Simulation summary

With r2SCAN, we obtain for Mg2SnS in R-3m a daylight through a 10 nm film of 38 %.

Calculations on NiAuBi₂ in P3̄m1 with r2SCAN yield a field gradient Vzz (Au) of -18.5 ×10²¹ V/m² and a field gradient's asymmetry (Au) of 0.00.

Calculations on electrons in Ca2Mg2CuP3 in P63/mmc with r2SCAN+SOC (remark: The undoped crystal's own electrons and holes change the coefficient by 10 μV/K or more up to 10¹⁹ per cm³ at 900 K, and the second set's often at heavier doping and lower temperature too. Those values hang on the gap, and on giving electrons and holes the same relaxation time. r2SCAN usually makes a gap too narrow. HSE06 gives these bands a gap of 1.15 eV) yield a highest power factor over relaxation time (with a coefficient of at least 100 microvolt per K, 600 K) of 32 ×10¹⁰ W/(m K² s).

With r2SCAN+SOC, we obtain for Fe₂Ir in Cmcm an orbital moments (spins along b, Ir) of 0.117 μB and an orbital moments (spins along c, Ir) of 0.122 μB.

Calculations on a Mg-on-Ba antisite defect in Ba₄MgSi₂N₆ in Fddd (Wyckoff site 16g, x = 0.12, y = 0.12, z = 0.29, growth conditions minimizing the defect's E_form) with r2SCAN with HSE06 band edges (remark: further charges may be stable) yield a formation energy with Fermi level in mid gap of 1.15 eV.

With r2SCAN, we obtain for a (201̄) slab of BiO₂ in C2/c (a half layer of Bi termination above 2 O) an outer atoms move out from slab middle (Bi) of -0.15 Å.

With r2SCAN+rVV10, we obtain for the interface between Sb(0001) and α-cristobalite-structured SiO₂(001) (remark: this method failed a lab check: a work of adhesion's change between two substrates) a work of separation of 0.15 J/m², a work of adhesion (at most twice the metal's surface energy) of 0.15 J/m² and a contact angle of 120 degrees.

With r2SCAN, we obtain for La6Ni2Ir in P21/c a field gradient Vzz (Ir) of 11.2 ×10²¹ V/m² and a field gradient's asymmetry (Ir) of 0.49.

With r2SCAN+rVV10, we obtain for NbAs(001) (I4₁md)/SrGd₂O₄(001) (Pnma) (remark: this method failed a lab check: work of separation) a work of separation of 0.93 J/m².

Calculations on BaHf(BO₃)₂ in R3̄c with r2SCAN yield an electron polaron mass of 4.1 m_e.

Calculations on the 197Au Mössbauer spectrum of SrCaAu2Bi2 in P-3m1 with r2SCAN+rVV10 yield a quadrupole splitting (Au) of 3.08 mm/s, a field gradient Vzz (Au) of 29.1 ×10²¹ V/m² and a field gradient's asymmetry (Au) of 0.00.

Calculations on Sc3Pt2Au3 in P-62m with r2SCAN yield a field gradient Vzz (Au) of 30.4 ×10²¹ V/m², a field gradient's asymmetry (Au) of 0.06, a quadrupole coupling size (Au) of 402 MHz and a highest NQR line (Au) of 201 MHz.

With r2SCAN, we obtain for Hf₂Co₂Al in Immm (remark: The state that began with all its spins parallel has lost its moments, and lies 2.8 meV per spin above this order in r2SCAN, which is far less than parallel spins do in the model. So its spins don't follow the model, and none of these values can be relied on) a Neel temperature of 65 K, a mean field temperature of 83 K, a Curie Weiss temperature of -73 K, a magnon bandwidth of 220 meV and a fastest magnon speed of 120 km/s.

Calculations on Nb at the Sn position in spinel Sn₃N₄ in Fd3̄m (8a site (0.12, 0.12, 0.12), in equilibrium with the host's decomposition products) with r2SCAN with HSE06 band edges (remark: further charges may be stable) yield a formation energy with Fermi level at valence band top (charge +1) of -1.54 eV and a formation energy with Fermi level at valence band top (charge 0) of 0.08 eV.

Calculations on Ba₆AuP₂I₃ in C2/m with r2SCAN+rVV10 yield a volume of 40.2 Å³/atom.

Calculations on ZrCo₃Al₂ in P4/mmm with r2SCAN+SOC yield a magnetic anisotropy constant of 0.30 MJ/m³ and a magnetic anisotropy energy of 0.050 meV per magnetic atom.

Calculations on LaMnN2 in C2 with r2SCAN yield an energy above hull of 19 meV/atom, a cohesive energy of 5.31 eV/atom and a density of 6.20 g/cm³.

Calculations on KCe₂InBr₈ in P2/m with HSE06 yield a calculated band gap of 3.36 eV.

Calculations on the 193Ir Mössbauer spectrum of Mg2Ir2B in Immm with r2SCAN yield a quadrupole splitting (Ir) of -5.07 mm/s, a field gradient Vzz (Ir) of -31.2 ×10²¹ V/m² and a field gradient's asymmetry (Ir) of 0.58.

Calculations on Li₂HoBiS₄ in P2/m with HSE06 (remark: 4f levels left out) yield a calculated band gap with spin-orbit coupling of 2.00 eV and a calculated least direct gap with spin-orbit coupling of 2.44 eV.

Calculations on La₄IrZn₃ in P4/mmm with r2SCAN yield a nearest neighbours (La–Ir) of 3.11 Å and a nearest neighbours (La–Zn) of 3.21 Å.

With r2SCAN+SOC, we obtain for LaScNi17 in R3m a magnetic anisotropy constant of 0.51 MJ/m³, a magnetic anisotropy energy of 0.044 meV per magnetic atom, a magnetic anisotropy field of 2.8 T, a magnetic hardness parameter of 1.77 and a bound on the energy product of 40 kJ/m³.

Calculations on MgMn3I8 in R-3m with r2SCAN+U+rVV10 yield a field gradient's asymmetry (Mn) of 0.21.

Calculations on Cd vacancy in Cu2CdSnSe3S in Cm with HSE06 (remark: further charges may be stable) yield a transition level above valence band (0/-2) of 0.17 eV and a transition level below conduction band (0/-2) of 0.56 eV.